Simulation summary

DFT-LDA gives perovskite BaTiO3 with 4 La for Ba and 4 Sc for Ti in 8 formula units (one quasi-random cell, stress-free) (remark: not checked against measurements) a ΔEf w.r.t. 0.5 BaTiO3 + 0.5 LaScO3 (both perovskite) of 66.6 meV per formula unit.